Calculated properties

a free-standing (100) film of 6 cation layers cut from rutile (P42/mnm) GeO2, bare; r2SCAN+rVV10 (remark: not checked against measurements); specific surface energy (mean of both faces): 1.5 J/m^2; E − E_bulk(rutile, P42/mnm): 388.5 meV per cation; absolute electrostatic potential energy difference between the vacuum regions on either side of the slab: 0.00 eV
amorphous Al2O3 surface model with OH at 7.2 nm⁻² and a bound Mo(C6H6) species produced from Mo(C6H6)2 with loss of C6H6, H2 adsorbed, 1.11 nm² periodic slab model; r2SCAN+rVV10 (remark: one patch of a glass that a learned potential made; the precursor's own reaction is doubtful; the slab has a lower form); Δμz of the cell on adsorption, with z along the outward normal and positive meaning positive end outward: 0.01 e Å; vibrational zero-point term in the adsorption energy: 0.16 eV; entropy change upon adsorption within the harmonic approximation, T = 250 °C, p = 1 bar: -125 J/(mol K)
Al(CH3)3 on Al/Ni-terminated NiAl(110) in the presence of preadsorbed CH2CHCH2 (3.2 × 10¹⁴ cm⁻²), periodic surface cell of 0.94 square nanometres; RPBE//rev-vdW-DF2 (remark: the same calculation in rev-vdW-DF2 missed its lab check on clean surfaces; it binds differently on the clean surface); weakening of adsorption relative to the clean surface (positive if weaker): 0.86 eV
amorphous HfO2 surface with an OH density of 6.7 nm⁻², reaction O-H* + Hf(MeCp)2Me(OMe) → O-Hf(MeCp)2Me* + MeOH (Hf(MeCp)2Me(OMe) = methoxo(methyl)bis(methylcyclopentadienyl)hafnium) at a full inhibitor layer of trimethoxy(propyl)silane (bound by Si(nPr)(OMe)3 + H* → SiC5H13O2* + CH4O; 2.5 per nm²), less one molecule per cell,, 1.19 nm² periodic slab model; optB88-vdW//r2SCAN+rVV10 (remark: not checked against measurements; from a constrained structure, not a true saddle; one patch of a glass that a learned potential made; the products lie above the transition state); energy of the transition state with respect to the separated reactants: 0.30 eV; shift of the transition-state energy by the inhibitor, inhibited less uninhibited surface, each at its best site: 1.07 eV
isolated neutral Ca–Cd atom pair, lowest state identified, spin-unrestricted SCF; scalar-relativistic r2SCAN; 2M_S at R = 2 Å: 2; 2M_S at R = 2.2 Å: 2; 2M_S at R = 2.4 Å: 2; 2M_S at R = 2.6 Å: 0.00; 2M_S at R = 2.8 Å: 0.00; 2M_S at R = 3 Å: 0.00
CCNH* → CCN* + H* on Ni/Si-terminated NiSi(111); RPBE//rev-vdW-DF2 (remark: not checked against measurements); ΔE_rxn (species adsorbed separately): -0.14 eV
non-crystalline In–Ga–Zn oxide with [In]:[Ga]:[Zn] = 1:1:4, O atom (neighbours Zn at 1.88 Å (which has 3 O), Zn at 2.11 Å (4 O), In at 2.15 Å (6 O), In at 2.21 Å (6 O); 2.75 Å from the defect) at an O vacancy holding one H (charge +1; as H on metal; the missing O was bonded to 1 Ga and 2 Zn; nearest metals Zn at 1.9 Å, Ga at 1.9 Å, Zn at 2.3 Å, Zn at 3.5 Å and In at 3.6 Å); HSE06 on r2SCAN geometries (remark: such values missed their lab check; a learned potential made the glass); ¹⁷O quadrupolar coupling constant C_Q: -1.92 MHz; electric field gradient asymmetry parameter: 0.78
Ru (P63/mmc), F migration by the interstitial mechanism, in the fastest direction, along [001], under 1 bar each of HF and H2, as if the solution stayed dilute and no compound formed; r2SCAN + harmonic transition-state theory (remark: not checked against measurements; reaching this path from the most stable site may cost more); log10 permeability in atoms/(m·s) at 100 °C: -70.0; log10 permeability in atoms/(m·s) at 400 °C: -31.1; log10 permeability in atoms/(m·s) at 800 °C: -13.0
amorphous In-Ga oxide (In:Ga = 1:1), O atom (bonded to 2 In and 1 Ga at 1.85 to 2.09 Å), defect-free, quenched sample 2; HSE06 on r2SCAN geometries (remark: such values missed their lab check; a learned potential made the glass; the sign means little, as η is near 1); ¹⁷O quadrupolar coupling constant C_Q: -4.72 MHz
4H-silicon carbide, Ir interstitial defect, net spin moment: 1 μB for charge 0, 0 μB for charge -1; DD-r2SCAN (remark: such barriers missed their lab check, and real ones can be far lower); ΔEb for electron capture, q = 0 (classical, from potential energy curves along the configuration coordinate): 0.44 eV; Marcus activation energy for electron capture by the defect in charge state 0: 0.30 eV; activation barrier for capture of a hole at charge -1, Marcus model: 1.15 eV
the (31-41) twin boundary in hcp Ti; r²SCAN (remark: not checked against measurements); bulk work of separation W_sep for the same planes as the GB: 4.19 J/m^2
non-crystalline In–Ga–Zn oxide with [In]:[Ga]:[Zn] = 1:2:1, O atom (bonded to 1 Ga and 2 Zn; 3.36 Å from the defect) at an O vacancy holding one H (charge +1; as H on metal; the missing O was bonded to 1 Ga and 3 Zn; nearest metals Zn at 1.7 Å, Zn at 1.9 Å, Zn at 2.1 Å, Ga at 2.7 Å and In at 3.5 Å); r²SCAN (remark: such values missed their lab check; a learned potential made the glass); ¹⁷O quadrupolar coupling constant C_Q: 3.35 MHz; electric field gradient asymmetry parameter: 0.67
substrate-free ZrO2 film 8 cation layers thick, cut parallel to the (111) plane of the monoclinic P21/c crystal, 4 O replaced by 2 F apiece on each surface per 49 Å² cell; r2SCAN+rVV10 (remark: not checked against measurements); avg. bond length of surface O (CN = 3): 2.07 angstrom; mean net Bader charge of surface O coordinated to 3 metal atoms: -1.28 e; avg. bond length of surface O (CN = 4): 2.23 angstrom; mean net Bader charge of surface O coordinated to 4 metal atoms: -1.35 e
ligand exchange reaction [Mo(H2O)6]³⁺ + H2PO4⁻ → [Mo(H2PO4)(H2O)5]²⁺ + H2O in water, ligand, in any protonation state: phosphate; PBE0-D3(BJ)/SMD//B3LYP-D4 with 12 explicit outer waters (remark: the same calculation in ωB97M-V/SMD missed its lab check; the method's mean absolute error on like measurements is 2.2 log units); log10 of the association constant at 25 °C: 3.9
H atom in an interstitial position near the boundary between monoclinic HfO2(001) and amorphous SiO2, 1.6 Å from interface 1 in a-SiO2, bonded to 1 O for q = +1 and to 1 Si for q = -1; HSE06 (remark: one site in one model; includes a wider rearrangement of the stack; this method missed its lab check; includes rebonding); ΔQ between the relaxed geometries of charge states +1 and -1: 10.0 amu^½ Å
reaction Al(MeCp)I2* → Al(MeCp)I* + I* on Al/Sc-terminated Al3Sc(111); RPBE//rev-vdW-DF2; activation energy (Ea) relative to the adsorbed reactant state: 0.14 eV; transition-state energy relative to the gas-phase reactant: -0.67 eV
an isolated pair of neutral Ca and V atoms, lowest electronic state found, classical scattering by the repulsive part of the potential, Ca striking V at rest, by laboratory energy; scalar-relativistic r2SCAN (remark: not checked against measurements); nuclear stopping cross section at 179 eV: 285 eV Å²; nuclear stopping cross section at 536 eV: 497 eV Å²; nuclear stopping cross section at 1787 eV: 850 eV Å²; nuclear stopping cross section at 5360 eV: 1190 eV Å²
CH2C(ads) → CH2(ads) + C(ads) on θ-CuAl2(001) with Al termination; harmonic transition-state theory on rev-vdW-DF2 (remark: this method missed its lab check on barriers); log10 of the rate constant of the forward reaction in s⁻¹ at 200 °C: -4.7; log10 of the rate constant of the forward reaction in s⁻¹ at 300 °C: -1.6; log10 of the rate constant of the forward reaction in s⁻¹ at 400 °C: 0.6; log₁₀(k_−1/s⁻¹), reverse step, per site with θ = 1 for each reacting adsorbate, T = 300 °C: -2.9
zinc blende Al0.67Sc0.33N with Ca on 4.17% of the cation sites and O on 4.17% of the anion sites, stress-free, one quasi-random Al30Sc16Ca2N46O2 cell; HSE06 on r2SCAN+rVV10 geometries (remark: not checked against measurements); total energy relative to the wurtzite structure: 132.4 meV per formula unit
reaction cyclo[CH2CH2CH2CH2CH2CH]* → cyclo[CH2CH2CH2CH2CHCH]* + H* on Mo/N-terminated β-Mo2N(001); harmonic transition-state theory on optB88-vdW//rev-vdW-DF2 (remark: the same calculation in rev-vdW-DF2 missed its lab check on barriers); log10 of the rate constant of the forward reaction in s⁻¹ at 200 °C: 8.5; log10 of the rate constant of the forward reaction in s⁻¹ at 300 °C: 9.4; log10 of the rate constant of the forward reaction in s⁻¹ at 400 °C: 10.0; log₁₀(k_−1/s⁻¹), reverse step, per site with θ = 1 for each reacting adsorbate, T = 300 °C: 8.3
3C polytype of SiC (F-43m) with boron substituting for 3.12% of the silicon at a dopant density of 1.5×10²¹ cm⁻³, non-SOC calculation, ordered array of neutral impurities, host at its undoped r2SCAN lattice constants; r²SCAN (remark: not checked against measurements); Fermi level position below the valence band maximum: 0.158 eV; Fermi level position below the conduction band minimum: 1.861 eV
TiO2:Sn (rutile, 1 Sn_Ti in 8 f.u.), (110) film at +2% biaxial strain, space group Cm, the ideal rutile cell's axes a ≤ b; LDA (remark: the same calculation in r2SCAN+rVV10 missed its lab check; the cell is polar, so this may be a frozen ferroelectric's response; r2SCAN+rVV10 missed a lab check of how strain shifts anatase's soft mode; undoped rutile TiO2 comes out much too soft); soft-mode frequency ωs in the a direction: 42 cm-1; soft-mode frequency (E ∥ b): 42 cm-1; c-axis soft-mode frequency: 42 cm-1; relative contribution of the soft mode to the lattice dielectric constant along a: 0.54; proportion of the ionic dielectric response along b arising from the soft phonon: 0.54; ratio of the soft-mode dielectric strength to the ionic permittivity along c: 0.47
h-boron nitride, C substitutional on N, at the measured lattice, charge 0, spin 1/2, about D3h symmetry, nucleus: N with 3 B at 1.44 to 1.45 Å, 2.54 Å from the atom with the most spin, mean of 6 alike; r2SCAN on HSE06 geometries (remark: in a test radical the isotropic part was over 25% off the all-electron value); ¹⁴N isotropic hyperfine coupling constant: 1.36 MHz; ¹⁴N anisotropic hyperfine constant b (A∥ = a + 2b): 1.35 MHz
diamond cubic silicon (Fd-3m), As interstitial defect, charge 0, spin 1/2, about Cs symmetry, nucleus: Si with 1 As at 2.27 Å and 3 Si at 2.31 to 2.36 Å, 2.27 Å from the atom with the most spin; PBEsol on HSE06 geometries; Voronoi spin population of the atom: 0.016 electrons
amorphous InGaZnO4 generated with a cooling rate of 3 K/ps, O atom (bonded to 2 In, 1 Ga and 1 Zn; to 1 In, 1 Ga and 1 Zn without the defect; 3.52 Å from the defect) at an O vacancy holding two H (charge +2; as one H on metal and a hydroxyl; the missing O was bonded to 1 In, 1 Ga and 1 Zn; nearest metals In at 2.0 Å, Ga at 2.0 Å, Zn at 2.5 Å, Zn at 2.9 Å and Ga at 2.9 Å); r²SCAN (remark: not checked against measurements; a learned potential made the glass; without the cell's charged background, about 0.2 eV higher per unit of positive charge; with the core hole its sign may differ); initial-state oxygen 1s core-electron binding energy minus its mean value in the film without defects: 0.22 eV; initial-state contribution to the O 1s binding energy shift, referenced to the same atom with no defect present: 0.17 eV
reaction Mo((CH3)3CN)(N(CH3)2)2* → Mo((CH3)3CN)(N(CH3)2)* + N(CH3)2* on Mo(321); rev-vdW-DF2; dTS(Mo-N), breaking bond: 3.02 angstrom; magnitude of the imaginary frequency at the transition state in the rigid-slab approximation: 27 cm-1; net Bader charge of the adsorbate at the transition state: -1.40 e; E_ZPE(TS) − E_ZPE(IS): -0.05 eV
gas-phase dissociative ionization e⁻ + Ta(tBu)Cl4 → Ta(tBu)Cl3⁺ (rearranged) + Cl + 2 e⁻; ωB97M-V//ωB97X-D3(BJ) (remark: not checked against measurements); 0 K thermochemical limit for the reaction: 10.17 eV
one Rh atom on free-standing monolayer h-BN with a single N vacancy; rev-vdW-DF2 on r2SCAN+rVV10 geometries (remark: not checked against measurements; leaving the opening costs more); crossing barrier from the upper face to the lower face, with the landed adatom as initial state: 4.02 eV; penetration barrier from below, relative to the landing site: 4.03 eV
non-crystalline In–Ga–Zn oxide with [In]:[Ga]:[Zn] = 4:2:3, In atom (bonded to 5 O at 2.07 to 2.25 Å), defect-free quenched configuration #4; r²SCAN (remark: such values missed their lab check, which had only other elements; a learned potential made the glass; the sign means little, as η is near 1); C_Q(¹¹⁵In): -103 MHz; electric field gradient asymmetry parameter: 0.97
the aqueous cleavage of the Si-O bond of Si(CH3)3-OSi(OH)3 (a cluster model of a silylated oxide or low-k film) by NH2O⁻, 3 further explicit waters, etchant at 1 mol/L, associative path; ωB97M-V/C-PCM//B3LYP-D4 (remark: this method missed its lab check); activation free energy at 25 °C (largest rise from the reactants or any earlier minimum): 106.1 kJ mol⁻¹; decadic logarithm of the Eyring–Polanyi rate per bond in s⁻¹ at 25 °C with etchant at 1 mol dm⁻³: -5.8
alpha-quartz SiO2 (P3221), N on O's site next to interstitial Cu, charge +1, spin 1/2, about C1 symmetry, nucleus: O with 2 Si at 1.64 to 1.67 Å and 1 Cu at 2.20 Å, 2.2 Å from the atom with the most spin; HSE06; ¹⁷O principal hyperfine coupling constant (smallest in magnitude): -19.7 MHz; oxygen-17 hyperfine interaction tensor eigenvalue with the middle absolute value: -19.8 MHz; ¹⁷O A-tensor eigenvalue of largest magnitude: -33.8 MHz; core contribution to the ¹⁷O Fermi contact term: 3.07 MHz
otherwise uncovered (11-20) surface of GaN, reaction NH3(g) + H* → NH2* + H2(g) (exchange with a surface group; the molecule's H atom bonds to the surface group's H atom, and the rest of the molecule stays on the surface) at a surface Ga atom, 1.14 nm² simulation cell; r2SCAN+rVV10; zero-point energy correction to the adsorption energy before reaction: 0.13 eV; ΔE_ZPE of the overall reaction, from separated reactants to separated products: -0.15 eV